Crystal	Symmetry	Case	Functional	Result
orthorhombic MgRhSi2	Cmcm	(010) surface, d_slab = 8.9 Å	r²SCAN	density of states N(E) averaged over approximately EF ± 0.2 eV 0.309 states/eV per atom
hexagonal TaW3N4	P-6m2	(11-20) surface, d_slab = 7.2 Å	vdW-DF3-opt2	density of states N(E) averaged over approximately EF ± 0.2 eV 0.489 states/eV per atom
monoclinic Ta2W3S8Se2	Cm	sheet, 2L	r²SCAN	density of states N(E) averaged over approximately EF ± 0.2 eV 0.241 states/eV per atom
orthorhombic La2Ni2Ga	Cmmm	(110) surface, d_slab = 11.3 Å	rev-vdW-DF2	density of states N(E) averaged over approximately EF ± 0.2 eV 0.773 states/eV per atom
Hf2TiSe4Te2	C2/m	-	r2SCAN+D3(BJ)	density of states N(E) averaged over approximately EF ± 0.2 eV 0.226 states/eV per atom
cubic NbFe2In	Fm-3m	-	PBEsol	density of states N(E) averaged over approximately EF ± 0.2 eV 0.338 states/eV per atom; average electron speed at the Fermi level 1.655 10⁵ m/s; polycrystalline shear modulus in the Voigt-Reuss-Hill approximation 104.5 GPa; isotropic Young's modulus in the Voigt–Reuss–Hill (VRH) scheme 269.3 GPa; single-crystal elastic constant C11 342.3 GPa; single-crystal elastic constant C12 148.1 GPa
tetragonal BaFeRhAs2	I-4m2	(100) surface, d_slab = 6.0 Å	HSE06	density of states N(E) averaged over approximately EF ± 0.2 eV 0.229 states/eV per atom; spin polarisation in the vicinity of the Fermi level 25.66 %; largest atomic spin magnetic moment 3.072 μ_B
Ti2NbC	C2/m	(010) surface, 10.6 Å film	HSE06	density of states N(E) averaged over approximately EF ± 0.2 eV 0.587 states/eV per atom
Ti2Mo	I4/mmm	(001) surface, 14.1 Å film	PBEsol	density of states N(E) averaged over approximately EF ± 0.2 eV 1.608 states/eV per atom
TaMoB	-	(001) film, ca. 8 Å thick, in the ordered crystal's own setting	vdW-DF3-opt1	density of states N(E) averaged over approximately EF ± 0.2 eV 0.703 states/eV per atom
tetragonal Hf2Rh2Au	P4/mbm	(100) surface, d_slab = 3.7 Å	HSE06	density of states N(E) averaged over approximately EF ± 0.2 eV 1.018 states/eV per atom
monoclinic CaPdGe	P2_1/c	(010) surface, d_slab = 11.4 Å	PBEsol	density of states N(E) averaged over approximately EF ± 0.2 eV 0.492 states/eV per atom
L12 Pt3In	-	(311) surface, d_slab = 4.8 Å	SG4	density of states N(E) averaged over approximately EF ± 0.2 eV 1.055 states/eV per atom
tetragonal Ni2AuSn	I4/mmm	-	r²SCAN	density of states N(E) averaged over approximately EF ± 0.2 eV 0.544 states/eV per atom
triclinic Ag8Cu	P-1	(001) surface, d_slab = 6.1 Å	HSE06	density of states N(E) averaged over approximately EF ± 0.2 eV 0.271 states/eV per atom
tetragonal Ba2Y2Bi2S	I4/mmm	(100) surface, d_slab = 12.9 Å	r2SCAN+SOC	density of states N(E) averaged over approximately EF ± 0.2 eV 0.867 states/eV per atom
orthorhombic MgZn6Ga2	Immm	-	HSE06	density of states N(E) averaged over approximately EF ± 0.2 eV 0.275 states/eV per atom
tetragonal RuRh2Pt	I-4m2	(100) surface, d_slab = 7.6 Å	r2SCAN+SOC	density of states N(E) averaged over approximately EF ± 0.2 eV 1.626 states/eV per atom
tetragonal CaSc4Pd5	P4/mmm	-	HSE12s	density of states N(E) averaged over approximately EF ± 0.2 eV 0.450 states/eV per atom
ScZrTiAl	P4/nmm	(100) surface, 6.2 Å film	PBEsol	density of states N(E) averaged over approximately EF ± 0.2 eV 1.541 states/eV per atom
rhombohedral Au2AgZn4	R-3m	(10-11) surface, d_slab = 3.7 Å	PBEsol	density of states N(E) averaged over approximately EF ± 0.2 eV 0.284 states/eV per atom
orthorhombic WRh3	Pmmn	(001) surface, d_slab = 9.5 Å	r²SCAN	density of states N(E) averaged over approximately EF ± 0.2 eV 1.045 states/eV per atom
trigonal CoPdNi4	P3m1	(11-20) surface, d_slab = 7.6 Å	PBEsol	density of states N(E) averaged over approximately EF ± 0.2 eV 1.508 states/eV per atom; spin polarisation in the vicinity of the Fermi level -76.01 %; largest atomic spin magnetic moment 1.956 μ_B
Cu3Au-type TaIr3	-	(311) surface, d_slab = 7.0 Å	r²SCAN	density of states N(E) averaged over approximately EF ± 0.2 eV 0.878 states/eV per atom